DFT results

With rev-vdW-DF2, we obtain for C2 adsorbed on Ru(0001) precovered with 11.8 F per nm² (1.02 nm² cell) (remark: the layer rearranges into a higher form than its reference, and a lower one may exist) a shortest adsorbate-to-substrate C–Ru bond distance of 2.00 angstrom and an intra-adsorbate C–C bond length of 1.35 angstrom.
Calculations on the gas-phase dissociative ionization e⁻ + SiH2(NEt2)2 → SiH(NEt2)2⁺ + H + 2 e⁻ with ωB97M-V//ωB97X-D3(BJ) (remark: not checked against measurements) yield a 0 K thermochemical threshold energy of 9.08 eV.
Calculations on an ordered monolayer of the phosphonic acid C18H39O3P (R-PO(OH)2 → RPO3* + H2, R = octadecyl) on bare W(110) (4.72 molecules per nm², 1 per cell) with rev-vdW-DF2 (remark: this kind of calculation missed its lab check; such changes were mostly too negative) yield a ΔΦ of -1.73 eV.
With r2SCAN ΔSCF, we obtain for an In–F defect pair (In$_\text{Si}$–F$_\text{i}$) in silicon (charge 0, atom: In with 1 F at 2.16 Å and 3 Si at 2.48 to 2.50 Å, part of the defect) (remark: such values missed their lab check, which had only other elements; one k-point can split like atoms by about 0.3 eV) an In 3d XPS chemical shift vs. In on the Si site (q = -1) of 0.94 eV, an In 3d BE shift due to initial-state effects, relative to the In-on-Si defect at q = -1 of 0.73 eV and a final-state relaxation contribution to the In 3d BE shift (reference: In on the Si sublattice at charge -1) of 0.21 eV.
With RPBE-D3//r2SCAN+rVV10, we obtain for BuSH adsorbed on β-Si3N4(0001) with 6.0 F and 6.0 NH per nm² (0.67 intact molecules per nm²) (remark: not checked against measurements) an E$_{ad}$ (negative values indicate attraction to the surface) of -0.50 eV.
With HSE06 on r2SCAN geometries, we obtain for an O atom (bonded to 4 In; 3.78 Å from the defect) at an O vacancy (charge +2; the missing O was bonded to 4 In; nearest metals In at 2.1 Å, In at 2.3 Å, In at 2.7 Å, In at 2.9 Å and In at 3.2 Å) in a-InGaZnO (In:Ga:Zn = 10:1:1) (remark: such values missed their lab check; a learned potential made the glass) a ¹⁷O C_Q of -2.61 MHz.
With B2GP-PLYP-D3(BJ)//ωB97X-D3(BJ), we obtain for dissociative electron attachment to gas-phase RuOF yielding F⁻ and RuO (remark: not checked against measurements; a ground state's spin is unsure; spin-contaminated) a 0 K thermochemical threshold energy of 1.31 eV.
Calculations on nickel carbide (space group R$\bar{3}$c) (r2SCAN-relaxed structure) with r2SCAN + Boltzmann transport with a constant mean free path (remark: not checked against measurements) yield a three-axis-averaged transverse orbital Δρ/ρ(0) at Bℓ = 100 T nm (ℓ the mean free path) of 1.2 %, a three-axis-averaged transverse orbital Δρ/ρ(0) at Bℓ = 1000 T nm (ℓ the mean free path) of 29 %, a longitudinal orbital MR (three-axis average, field × mean free path = 100 T nm) of 0.59 % and a longitudinal orbital MR (three-axis average, field × mean free path = 1000 T nm) of 12 %.